Calculated properties

Formula & Symmetry & Case & Method & Shortest Ni–Ni distance [angstrom] & Shortest Ni–Al distance [angstrom] & Shortest Al–Al distance [angstrom] \\
\hline
NiAl & Pm-3m & randomly placed Ni vacancies, 2.8 per 100 lattice sites, or 6% of the Ni sites & GGA-PBEsol & 2.76 & 2.43 & 2.70 \\